Calculated properties

formula & symmetry & system & theory & remark & result \\
\hline
tetragonal cadmium diphosphide (CdP2) & I4_122 & electrons in the conduction band & HSE06 + spin-orbit coupling & - & thermopower at 300 K for a doping level of 1e+18 cm⁻³ -401 μV K⁻¹; thermopower at 300 K for a doping level of 1e+19 cm⁻³ -210 μV K⁻¹; thermopower at 300 K for a doping level of 1e+20 cm⁻³ -66 μV K⁻¹ \\
triclinic Cu4Mo5O17 & P-1 & electrons in the conduction band & r2SCAN + spin-orbit coupling & The undoped crystal's own electrons and holes change the coefficient by 10 μV/K or more up to 10¹⁸ per cm³ at 600 K and up to 10¹⁹ at 900 K, and the second set's often at heavier doping and lower temperature too. Those values hang on the gap, and on giving electrons and holes the same relaxation time. r2SCAN usually makes a gap too narrow. HSE06 gives these bands a gap of 1.66 eV; The electrons are so heavy that they may hop rather than move in bands, which the calculation assumes & thermopower at 300 K for a doping level of 1e+18 cm⁻³ -661 μV K⁻¹; thermopower at 300 K for a doping level of 1e+19 cm⁻³ -463 μV K⁻¹; thermopower at 300 K for a doping level of 1e+20 cm⁻³ -265 μV K⁻¹; thermopower at 300 K for a doping level of 1e+21 cm⁻³ -73 μV K⁻¹ \\
monoclinic ordered Mg0.5Zn0.5S & Cm & electrons in the conduction band & r2SCAN + spin-orbit coupling & - & thermopower at 300 K for a doping level of 1e+18 cm⁻³ -313 μV K⁻¹; thermopower at 300 K for a doping level of 1e+19 cm⁻³ -135 μV K⁻¹; thermopower at 300 K for a doping level of 1e+20 cm⁻³ -36 μV K⁻¹ \\
C5H6BiCl4N & Cc & electrons & HSE06 + spin-orbit coupling & - & thermopower at 300 K for a doping level of 1e+18 cm⁻³ -590 μV K⁻¹; thermopower at 300 K for a doping level of 1e+19 cm⁻³ -394 μV K⁻¹; thermopower at 300 K for a doping level of 1e+20 cm⁻³ -210 μV K⁻¹; thermopower at 300 K for a doping level of 1e+21 cm⁻³ -67 μV K⁻¹ \\
tetragonal Ga2MgN4Si & I-42m & electrons in the conduction band & r2SCAN + spin-orbit coupling & - & thermopower at 300 K for a doping level of 1e+18 cm⁻³ -329 μV K⁻¹; thermopower at 300 K for a doping level of 1e+19 cm⁻³ -148 μV K⁻¹; thermopower at 300 K for a doping level of 1e+20 cm⁻³ -41 μV K⁻¹ \\
rhombohedral Ga3O7P & R3m & hole carriers & HSE06 + spin-orbit coupling & - & thermopower at 300 K for a doping level of 1e+18 cm⁻³ 750 μV K⁻¹; thermopower at 300 K for a doping level of 1e+19 cm⁻³ 552 μV K⁻¹; thermopower at 300 K for a doping level of 1e+20 cm⁻³ 354 μV K⁻¹; thermopower at 300 K for a doping level of 1e+21 cm⁻³ 164 μV K⁻¹ \\
tetragonal Ba2CaIn2O6 & I4/mmm & hole carriers & r2SCAN + spin-orbit coupling & - & thermopower at 300 K for a doping level of 1e+18 cm⁻³ 541 μV K⁻¹; thermopower at 300 K for a doping level of 1e+19 cm⁻³ 344 μV K⁻¹; thermopower at 300 K for a doping level of 1e+20 cm⁻³ 155 μV K⁻¹; thermopower at 300 K for a doping level of 1e+21 cm⁻³ 47 μV K⁻¹ \\
SrZnO2 & Pna21 & holes & HSE06 + spin-orbit coupling & The holes are so heavy that they may hop rather than move in bands, which the calculation assumes & thermopower at 300 K for a doping level of 1e+18 cm⁻³ 804 μV K⁻¹; thermopower at 300 K for a doping level of 1e+19 cm⁻³ 606 μV K⁻¹; thermopower at 300 K for a doping level of 1e+20 cm⁻³ 408 μV K⁻¹; thermopower at 300 K for a doping level of 1e+21 cm⁻³ 214 μV K⁻¹ \\
orthorhombic yttrium molybdate (Y2Mo3O12) & Pba2 & electrons in the conduction band & HSE & - & thermopower at 300 K for a doping level of 1e+18 cm⁻³ -589 μV K⁻¹; thermopower at 300 K for a doping level of 1e+19 cm⁻³ -392 μV K⁻¹; thermopower at 300 K for a doping level of 1e+20 cm⁻³ -201 μV K⁻¹; thermopower at 300 K for a doping level of 1e+21 cm⁻³ -49 μV K⁻¹ \\
fluoro-tremolite Ca2F2Mg5O22Si8 & - & electrons in the conduction band & r2SCAN + spin-orbit coupling & - & thermopower at 300 K for a doping level of 1e+18 cm⁻³ -399 μV K⁻¹; thermopower at 300 K for a doping level of 1e+19 cm⁻³ -208 μV K⁻¹; thermopower at 300 K for a doping level of 1e+20 cm⁻³ -64 μV K⁻¹ \\
orthorhombic ordered Mg0.5Cd0.5Te & Pmn2_1 & hole carriers & HSE06 + spin-orbit coupling & - & thermopower at 300 K for a doping level of 1e+18 cm⁻³ 460 μV K⁻¹; thermopower at 300 K for a doping level of 1e+19 cm⁻³ 273 μV K⁻¹; thermopower at 300 K for a doping level of 1e+20 cm⁻³ 131 μV K⁻¹; thermopower at 300 K for a doping level of 1e+21 cm⁻³ 35 μV K⁻¹ \\
3R β-copper(I) thiocyanate & R3m & electrons in the conduction band & HSE06 + spin-orbit coupling & - & thermopower at 300 K for a doping level of 1e+18 cm⁻³ -700 μV K⁻¹; thermopower at 300 K for a doping level of 1e+19 cm⁻³ -502 μV K⁻¹; thermopower at 300 K for a doping level of 1e+20 cm⁻³ -305 μV K⁻¹; thermopower at 300 K for a doping level of 1e+21 cm⁻³ -122 μV K⁻¹ \\
perovskite GaO3Y & Pnma & hole carriers & r2SCAN + spin-orbit coupling & - & thermopower at 300 K for a doping level of 1e+18 cm⁻³ 720 μV K⁻¹; thermopower at 300 K for a doping level of 1e+19 cm⁻³ 523 μV K⁻¹; thermopower at 300 K for a doping level of 1e+20 cm⁻³ 334 μV K⁻¹; thermopower at 300 K for a doping level of 1e+21 cm⁻³ 182 μV K⁻¹ \\
Cu2SiS3 & Cmc21 & holes & r2SCAN + spin-orbit coupling & - & thermopower at 300 K for a doping level of 1e+18 cm⁻³ 524 μV K⁻¹; thermopower at 300 K for a doping level of 1e+19 cm⁻³ 328 μV K⁻¹; thermopower at 300 K for a doping level of 1e+20 cm⁻³ 152 μV K⁻¹; thermopower at 300 K for a doping level of 1e+21 cm⁻³ 58 μV K⁻¹ \\
trigonal AlO6ScW & P-31c & hole carriers & r2SCAN + spin-orbit coupling & - & thermopower at 300 K for a doping level of 1e+18 cm⁻³ 739 μV K⁻¹; thermopower at 300 K for a doping level of 1e+19 cm⁻³ 541 μV K⁻¹; thermopower at 300 K for a doping level of 1e+20 cm⁻³ 343 μV K⁻¹; thermopower at 300 K for a doping level of 1e+21 cm⁻³ 156 μV K⁻¹ \\
monoclinic CaGeS4Sr & P2_1/m & electrons in the conduction band & r2SCAN + spin-orbit coupling & - & thermopower at 300 K for a doping level of 1e+18 cm⁻³ -504 μV K⁻¹; thermopower at 300 K for a doping level of 1e+19 cm⁻³ -309 μV K⁻¹; thermopower at 300 K for a doping level of 1e+20 cm⁻³ -144 μV K⁻¹; thermopower at 300 K for a doping level of 1e+21 cm⁻³ -73 μV K⁻¹ \\
RuAl2 & Fddd & holes & HSE06 + spin-orbit coupling & - & thermopower at 300 K for a doping level of 1e+18 cm⁻³ 318 μV K⁻¹; thermopower at 300 K for a doping level of 1e+19 cm⁻³ 139 μV K⁻¹; thermopower at 300 K for a doping level of 1e+20 cm⁻³ 37 μV K⁻¹ \\
orthorhombic tantalum pentoxide (Ta2O5) & Pbam & electrons in the conduction band & r2SCAN + spin-orbit coupling & - & thermopower at 300 K for a doping level of 1e+18 cm⁻³ -511 μV K⁻¹; thermopower at 300 K for a doping level of 1e+19 cm⁻³ -315 μV K⁻¹; thermopower at 300 K for a doping level of 1e+20 cm⁻³ -139 μV K⁻¹; thermopower at 300 K for a doping level of 1e+21 cm⁻³ -53 μV K⁻¹ \\
orthorhombic H6IrLi3 & Pnma & electrons in the conduction band & r2SCAN + spin-orbit coupling & - & thermopower at 300 K for a doping level of 1e+18 cm⁻³ -478 μV K⁻¹; thermopower at 300 K for a doping level of 1e+19 cm⁻³ -283 μV K⁻¹; thermopower at 300 K for a doping level of 1e+20 cm⁻³ -110 μV K⁻¹; thermopower at 300 K for a doping level of 1e+21 cm⁻³ -28 μV K⁻¹ \\
Ge7Si9 & Pm & electrons & HSE06 + spin-orbit coupling & - & thermopower at 300 K for a doping level of 1e+18 cm⁻³ -465 μV K⁻¹; thermopower at 300 K for a doping level of 1e+19 cm⁻³ -272 μV K⁻¹; thermopower at 300 K for a doping level of 1e+20 cm⁻³ -110 μV K⁻¹; thermopower at 300 K for a doping level of 1e+21 cm⁻³ -39 μV K⁻¹ \\
monoclinic Ga4MgO7 & C2/c & hole carriers & HSE06 + spin-orbit coupling & - & thermopower at 300 K for a doping level of 1e+18 cm⁻³ 617 μV K⁻¹; thermopower at 300 K for a doping level of 1e+19 cm⁻³ 420 μV K⁻¹; thermopower at 300 K for a doping level of 1e+20 cm⁻³ 233 μV K⁻¹; thermopower at 300 K for a doping level of 1e+21 cm⁻³ 94 μV K⁻¹ \\
trigonal potassium pentavanadate (K3V5O14) & P31m & hole carriers & r2SCAN + spin-orbit coupling & - & thermopower at 300 K for a doping level of 1e+18 cm⁻³ 767 μV K⁻¹; thermopower at 300 K for a doping level of 1e+19 cm⁻³ 568 μV K⁻¹; thermopower at 300 K for a doping level of 1e+20 cm⁻³ 370 μV K⁻¹; thermopower at 300 K for a doping level of 1e+21 cm⁻³ 170 μV K⁻¹ \\
monoclinic AgO6TlV2 & C2/c & electrons in the conduction band & HSE06 + spin-orbit coupling & The electrons are so heavy that they may hop rather than move in bands, which the calculation assumes & thermopower at 300 K for a doping level of 1e+18 cm⁻³ -780 μV K⁻¹; thermopower at 300 K for a doping level of 1e+19 cm⁻³ -581 μV K⁻¹; thermopower at 300 K for a doping level of 1e+20 cm⁻³ -383 μV K⁻¹; thermopower at 300 K for a doping level of 1e+21 cm⁻³ -181 μV K⁻¹ \\
AgIn3Se5 & P1 & holes & r2SCAN + spin-orbit coupling & The undoped crystal's own electrons and holes change the coefficient by 10 μV/K or more up to 10¹⁸ per cm³ at 900 K, and the second set's often at heavier doping and lower temperature too. Those values hang on the gap, and on giving electrons and holes the same relaxation time. r2SCAN usually makes a gap too narrow. HSE06 gives these bands a gap of 1.28 eV & thermopower at 300 K for a doping level of 1e+18 cm⁻³ 468 μV K⁻¹; thermopower at 300 K for a doping level of 1e+19 cm⁻³ 280 μV K⁻¹; thermopower at 300 K for a doping level of 1e+20 cm⁻³ 143 μV K⁻¹; thermopower at 300 K for a doping level of 1e+21 cm⁻³ 59 μV K⁻¹ \\